Computed values

1. triclinic ZrSOI2 [P-1, #2]: HSE06+D3 energy of mixing from ZrS2I2 and ZrO2I2 in the P-1 structure -75.95 meV/atom